Simulation summary

Zr8Zn7Cu (Fd-3m), far pair by HSE06 (remark: doubtful: it includes the strain energy of another functional's geometry) -> pair interaction energy E_int (negative values indicate attraction) 0.105 eV
Au16Al7Ge (Fmmm), close pair by r²SCAN (remark: doubtful: the cells may differ in a second way, such as a distortion that only some of them made, so their differences needn't come from the stated change) -> pair interaction energy E_int (negative values indicate attraction) -0.127 eV
In₂LaPd₄Sr₉ (No. 12), well-separated dopants by HSE06 (remark: doubtful: it includes the strain energy of another functional's geometry) -> pair interaction energy E_int (negative values indicate attraction) 0.074 eV
Br₂Cl₅Cs₈Se (No. 10), well-separated dopants by HSE12s (remark: doubtful: it includes the strain energy of another functional's geometry) -> pair interaction energy E_int (negative values indicate attraction) -0.001 eV
C₁₅Hf₂Nb₁₆ (No. 1), well-separated dopants by PBEsol (remark: doubtful: the reference from which the result counts may be unsound) -> pair interaction energy E_int (negative values indicate attraction) 0.124 eV
Cu4Zn2Sn2CSe7 (Cm), middle pair by r²SCAN -> pair interaction energy E_int (negative values indicate attraction) 0.129 eV
Pb₄SbSe₂Sn₄Te₅ (No. 160), middle dopant–dopant configuration by HSE06 (remark: doubtful: it includes the strain energy of another functional's geometry) -> pair interaction energy E_int (negative values indicate attraction) 0.051 eV
Al₉Ga₂InP₆Sb₆ (No. 1), near pair by CHGNet 0.3.0 (machine-learned potential) -> pair interaction energy E_int (negative values indicate attraction) -0.098 eV
K8CaSe9 (Cm), far pair by PET-MAD-S 1.6 (machine-learned potential) -> pair interaction energy E_int (negative values indicate attraction) -0.073 eV
Co₇FeTi₈ (No. 227), well-separated dopants by r2SCAN+rVV10 (remark: doubtful: it includes the strain energy of another functional's geometry) -> pair interaction energy E_int (negative values indicate attraction) 0.021 eV
CdSb₅Si₂Ti₄ (No. 5), near pair by PET-OMat-S (machine-learned potential) -> pair interaction energy E_int (negative values indicate attraction) 0.127 eV
CrGe₅Ni₁₂ (No. 189), well-separated dopants by PET-OMat-S (machine-learned potential) -> pair interaction energy E_int (negative values indicate attraction) 0.039 eV
Na₂Pb₂₅Se₂₇ (No. 71), near pair by CHGNet 0.3.0 (machine-learned potential) -> pair interaction energy E_int (negative values indicate attraction) 0.053 eV
In₄O₉PZn₄ (No. 8), near pair by r²SCAN (remark: doubtful) -> pair interaction energy E_int (negative values indicate attraction) -1.153 eV
Cd₄P₇Te (No. 1), near pair by r2SCAN+rVV10 -> pair interaction energy E_int (negative values indicate attraction) -1.593 eV
Ag₄Ca₅Ga₂La (No. 65), near pair by r²SCAN (remark: doubtful) -> pair interaction energy E_int (negative values indicate attraction) 0.020 eV
Hg₁₁LiSe₆Te₆ (No. 1), well-separated dopants by PBEsol (remark: doubtful: the reference from which the result counts may be unsound) -> pair interaction energy E_int (negative values indicate attraction) 0.429 eV
PdW₁₅ (No. 65), middle dopant–dopant configuration by HISS (remark: doubtful: it includes the strain energy of another functional's geometry) -> pair interaction energy E_int (negative values indicate attraction) -0.020 eV
Al₈Si₁₈SnSr₉ (No. 12), well-separated dopants by HSE06 (remark: doubtful: it includes the strain energy of another functional's geometry) -> pair interaction energy E_int (negative values indicate attraction) 0.131 eV
AlCo7Si8 (P1), far pair by GFN1-xTB (tight binding) (remark: doubtful: it includes the strain energy of another functional's geometry) -> pair interaction energy E_int (negative values indicate attraction) 0.732 eV
La₈SSb₂Se₅ (No. 69), near pair by HSE06 (remark: doubtful: it includes the strain energy of another functional's geometry) -> pair interaction energy E_int (negative values indicate attraction) -0.019 eV
C₈GeMg₈N₁₅ (No. 12), well-separated dopants by HSE06 (remark: doubtful: it includes the strain energy of another functional's geometry) -> pair interaction energy E_int (negative values indicate attraction) -0.216 eV
Ag₂₅Ge₂ (No. 139), middle dopant–dopant configuration by GFN1-xTB (tight binding) (remark: doubtful: the run may have ended in a false, metastable or unconverged electronic or spin state) -> pair interaction energy E_int (negative values indicate attraction) -4.883 eV
C₉Mo₈Sr (No. 160), near pair by HSE06 (remark: doubtful: it includes the strain energy of another functional's geometry) -> pair interaction energy E_int (negative values indicate attraction) -4.075 eV
GeS₇Ta₄ (No. 160), middle dopant–dopant configuration by rev-vdW-DF2 (remark: doubtful: it includes the strain energy of another functional's geometry) -> pair interaction energy E_int (negative values indicate attraction) 0.052 eV
CuN₉Ta₈ (No. 160), well-separated dopants by HISS (remark: doubtful: it includes the strain energy of another functional's geometry) -> pair interaction energy E_int (negative values indicate attraction) 0.019 eV
Zn11CdS2Se10 (R3), far pair by r2SCAN+SOC (remark: doubtful: it includes the strain energy of another functional's geometry) -> pair interaction energy E_int (negative values indicate attraction) 0.050 eV
C₁₂Mg₇Na (No. 1), middle dopant–dopant configuration by optB86b-vdW (remark: doubtful: it includes the strain energy of another functional's geometry) -> pair interaction energy E_int (negative values indicate attraction) 0.009 eV
Al₉As₂Ga₆P₁₀Sb₃ (No. 1), well-separated dopants by r2SCAN50 (remark: doubtful: it includes the strain energy of another functional's geometry) -> pair interaction energy E_int (negative values indicate attraction) 0.018 eV
Ba₂Ga₄PSe₇ (No. 1), middle dopant–dopant configuration by r²SCAN -> pair interaction energy E_int (negative values indicate attraction) -0.976 eV
Mg4FePt5Pd4 (C2/m), close pair by HSE06 (remark: doubtful: it includes the strain energy of another functional's geometry) -> pair interaction energy E_int (negative values indicate attraction) 0.285 eV
Pb4O7Br (C2/m), far pair by r²SCAN (remark: doubtful) -> pair interaction energy E_int (negative values indicate attraction) -0.642 eV